DFT results

Crystal & Symmetry & Case & Functional & Electron affinity [eV] \\
\hline
double perovskite LiLa2IrO6(011) slab & - & terminated by 2 Li over O, from the bulk band edges & HSE & 2.75 \\
ordered Hg0.25Zn0.75S(010) slab & Pmn2_1 & terminated by Zn2S2 over S, from the bulk band edges & HSE & 4.20 \\